SrAu2Cd in R-3m, #166 (constrained to the SrAu2In lattice) was studied in HSE06, where its calculated VBM–CBM gap equals 0.00 eV.
Within TASK, Rb2TeCl4I2 in I4/m, #87 is found to have a calculated VBM–CBM gap of 2.61 eV.
Within HISS, W3MoS4O4 in Pm (-2% uniaxial strain along [100]) is found to have a calculated VBM–CBM gap of 1.52 eV.
Within RS-DDH, Sn2O3 in P21/c is found to have a calculated VBM–CBM gap of 2.27 eV.